Simulation summary

| compound | space group | functional | remark | result |
|---|---|---|---|---|
| orthorhombic TaW3Mo4 | Immm | EAM (force field) | - | Hill shear modulus 126.9 GPa; aggregate Young's modulus Y (VRH) 330.1 GPa; ν_VRH 0.300; longitudinal acoustic velocity (polycrystalline average) 5.548 km s⁻¹; transverse acoustic velocity vT in polycrystalline form 2.963 km s⁻¹; Debye temperature from elastic constants 390.8 K |
| Mg2YGa4 | C2/c | PET-OMat-S (machine-learned potential) | - | Hill shear modulus 25.54 GPa; aggregate Young's modulus Y (VRH) 66.72 GPa; ν_VRH 0.306; longitudinal acoustic velocity (polycrystalline average) 4.317 km s⁻¹; transverse acoustic velocity vT in polycrystalline form 2.283 km s⁻¹; Debye temperature from elastic constants 279.2 K |
| tetragonal ordered Ba0.5Sr0.5PtAl6 | I4/mmm | PET-MAD-S 1.6 (machine-learned potential) | - | Hill shear modulus 49.30 GPa; aggregate Young's modulus Y (VRH) 121.9 GPa; highest Γ-point phonon frequency of the simulation cell 384.5 cm⁻¹; mixing enthalpy with respect to P4/mmm BaPtAl6 and P4/mmm SrPtAl6 1.885 meV/atom; ν_VRH 0.236; longitudinal acoustic velocity (polycrystalline average) 5.455 km s⁻¹ |
| monoclinic ordered Hg0.4Zn0.1Cd0.5S0.6Te0.4 | Cm | Stillinger-Weber (force field) | - | Hill shear modulus 24.58 GPa; aggregate Young's modulus Y (VRH) 64.25 GPa; highest Γ-point phonon frequency of the simulation cell 404.0 cm⁻¹; mixing enthalpy with respect to R3m Hg2Cd3S3Te2 and R3m Hg2Zn3S3Te2 -9.049 meV/atom; ν_VRH 0.307; longitudinal acoustic velocity (polycrystalline average) 3.714 km s⁻¹ |
| triclinic Ge3PO4F3 | P1 | GGA-PBEsol | - | Hill shear modulus 7.51 GPa; aggregate Young's modulus Y (VRH) 18.07 GPa; ν_VRH 0.203 |
| cubic V2Al3 | P4_132 | PET-OMat-S (machine-learned potential) | - | Hill shear modulus 63.50 GPa; aggregate Young's modulus Y (VRH) 163.3 GPa; second-order elastic constant C11 206.6 GPa; second-order elastic constant C12 86.94 GPa; second-order elastic constant C44 66.09 GPa; ν_VRH 0.285 |
| K6H4ClF | C2/m | GGA-PBEsol | - | Hill shear modulus 10.97 GPa; aggregate Young's modulus Y (VRH) 26.92 GPa; highest Γ-point phonon frequency of the simulation cell 749.0 cm⁻¹; mixing enthalpy with respect to P-3m1 K3H2F and P-3m1 K3H2Cl 13.12 meV/atom; ν_VRH 0.227; longitudinal acoustic velocity (polycrystalline average) 4.193 km s⁻¹ |
| tetragonal Mn2Co | I4_1/amd | MEAM (force field) | not the ground state | Hill shear modulus 50.00 GPa; aggregate Young's modulus Y (VRH) 135.9 GPa; second-order elastic constant C11 201.3 GPa; second-order elastic constant C12 141.2 GPa; second-order elastic constant C13 139.8 GPa; second-order elastic constant C33 205.7 GPa |
| tetragonal Ag2ZnAsS4 | I-4 | PET-MAD-S 1.6 (machine-learned potential) | - | Hill shear modulus 11.06 GPa; aggregate Young's modulus Y (VRH) 31.16 GPa; second-order elastic constant C11 74.22 GPa; second-order elastic constant C12 55.02 GPa; second-order elastic constant C13 50.21 GPa; second-order elastic constant C33 60.65 GPa |
| monoclinic ordered Sn0.25Ge0.5Si0.25SeS | P2 | PET-OMat-S (machine-learned potential) | - | Hill shear modulus 12.02 GPa; aggregate Young's modulus Y (VRH) 28.55 GPa; highest Γ-point phonon frequency of the simulation cell 497.2 cm⁻¹; mixing enthalpy with respect to P2 SnGe2SiSe8 and P2 SnGe2SiS8 4.376 meV/atom; ν_VRH 0.187; longitudinal acoustic velocity (polycrystalline average) 2.955 km s⁻¹ |
| cubic NbAg3 | Fm-3m | PET-OMAD-S (machine-learned potential) | - | Hill shear modulus 31.06 GPa; aggregate Young's modulus Y (VRH) 86.79 GPa; enthalpy of mixing ΔH_mix with respect to pure Im-3m niobium and Im-3m silver 305.5 meV/atom; ν_VRH 0.397 |
| rhombohedral Ag3Cu2Al3 | R3m | EAM (force field) | - | Hill shear modulus 34.45 GPa; aggregate Young's modulus Y (VRH) 93.26 GPa; second-order elastic constant C11 162.3 GPa; second-order elastic constant C12 84.97 GPa; second-order elastic constant C13 74.90 GPa; second-order elastic constant C33 161.2 GPa |
| rhombohedral Ta4Nb2Al7 | R3m | SevenNet-l3i5 (machine-learned potential) | - | Hill shear modulus 55.86 GPa; aggregate Young's modulus Y (VRH) 150.1 GPa; highest Γ-point phonon frequency of the simulation cell 596.5 cm⁻¹; mixing enthalpy with respect to R-3m Ta6Al7 and R-3m Nb6Al7 -5.044 meV/atom; ν_VRH 0.344; longitudinal acoustic velocity (polycrystalline average) 5.249 km s⁻¹ |
| monoclinic Pt3Ni7 | C2/m | PET-OMat-S (machine-learned potential) | - | Hill shear modulus 85.32 GPa; aggregate Young's modulus Y (VRH) 225.7 GPa; ν_VRH 0.323; longitudinal acoustic velocity (polycrystalline average) 4.937 km s⁻¹; transverse acoustic velocity vT in polycrystalline form 2.525 km s⁻¹; Debye temperature from elastic constants 364.2 K |
| orthorhombic ordered PbSe0.25Te0.75 | Cmmm | GFN1-xTB (tight binding) | - | Hill shear modulus 48.84 GPa; aggregate Young's modulus Y (VRH) 125.3 GPa; ν_VRH 0.283; longitudinal acoustic velocity (polycrystalline average) 4.185 km s⁻¹; transverse acoustic velocity vT in polycrystalline form 2.303 km s⁻¹; Debye temperature from elastic constants 248.5 K |
| Co3Cu | R-3m | MACE-MPA-0 (machine-learned potential) | - | Hill shear modulus 87.38 GPa; aggregate Young's modulus Y (VRH) 226.9 GPa; second-order elastic constant C11 334.6 GPa; second-order elastic constant C12 134.7 GPa; second-order elastic constant C13 98.46 GPa; second-order elastic constant C33 358.4 GPa |